Sn8TeSe7 (space group Cm), on the lattice of Sn8TeS7; SOGGA (remark: doubtful: the gap is so narrow that the bands may be crossed or inverted); calculated bandgap 0.13 eV
Ga₄NP₃ (space group P3m1); LAK; calculated bandgap 0.00 eV
CsRbPtH4 (space group I-4m2); HSE06; calculated bandgap 3.54 eV
SrTiSb₂ (space group R3̄m); HSE06; calculated bandgap 0.00 eV